DFT results

hydroxylated (101) face of α-cristobalite SiO$_{2}$ with 4.9 OH nm⁻² present as single silanols, band of the O-H stretch of weakly hydrogen-bonded OH bonded to Si (2 modes per cell) at the reacting site after the step In-O-H* + HfCl4 → In-O-HfCl3* + HCl (earlier: InMe3 binds at O-H and loses Me as CH4, then H2O replaces the grafted group's Me with OH, releasing CH4 (twice)), cell area 1.6 nm²; r²SCAN+rVV10 (remark: the product may have lower forms); avg. bond length (stretching bonds): 0.964 Å; bond-projected interatomic force constant in Cartesian coordinates: 48.6 eV/Å²; H-bond distance from H to the acceptor Cl or O: 2.51 Å